First-principles data

r2SCAN+SOC predicts that SbAsO4 in P21/c has a valence spin splitting of 0.00 meV, a valence spin splitting coefficient α of 0.00 eV Å, a conduction spin splitting of 0.00 meV and a conduction spin splitting coefficient α of 0.00 eV Å. r2SCAN+SOC predicts that titanium triselenide in P21/m has a valence spin splitting of 0.00 meV, a valence spin splitting coefficient α of 0.00 eV Å, a conduction spin splitting of 0.00 meV and a conduction spin splitting coefficient α of 0.00 eV Å. r2SCAN+SOC predicts that TlBaBr3 in Cmcm has a valence spin splitting of 0.00 meV, a valence spin splitting coefficient α of 0.00 eV Å, a conduction spin splitting of 0.00 meV and a conduction spin splitting coefficient α of 0.00 eV Å. r2SCAN+SOC gives C11H12ClN3O in P-1 a valence spin splitting of 0.00 meV, a valence spin splitting coefficient α of 0.00 eV Å, a conduction spin splitting of 0.00 meV and a conduction spin splitting coefficient α of 0.00 eV Å.